First-principles data

1. Ni located at the Σ5 (001) twist grain boundary of fcc Rh, substituting for Rh 1.1 Å from the boundary plane, one solute atom per 0.72 nm²: DFT (r2SCAN) (remark: this method missed its lab check) segregation energy from a substitutional site in bulk Rh (negative if bound) -0.13 eV
2. Ru-segregated Rh(111)/TiN(001) coincidence interface, substituting on the most open Rh site, one solute atom per 1.00 nm², matched at 16:11 surface cells, rotated by 4.3°, TiN strained by 2.4% and -0.8%: DFT (r2SCAN) (remark: not checked against measurements; an idealized interface, with no sites tried inside the TiN) segregation energy from a substitutional site in bulk Rh (negative if bound) 0.04 eV
3. interfacial Ni at coincident Rh(111)/w-AlN(000-1) (N-terminated), one solute atom per 0.75 nm², matched at 4:3 surface cells, rotated by 30°, AlN strained by -0.1% and -0.1%: RPBE (remark: not checked against measurements; an idealized interface, with no sites tried inside the AlN) segregation energy from a substitutional site in bulk Rh (negative if bound) (most stable site) -0.33 eV
4. Ni at the Rh(111)/TaN(0001) coincidence interface with Ta-terminated WC-type TaN, substituting on the most compressed Rh site, one solute atom per 1.00 nm², matched at 16:13 surface cells, rotated by 13.9°, TaN strained by 1.5% and 1.5%: DFT (r2SCAN) (remark: not checked against measurements; an idealized interface, with no sites tried inside the TaN) segregation energy from a substitutional site in bulk Rh (negative if bound) -0.12 eV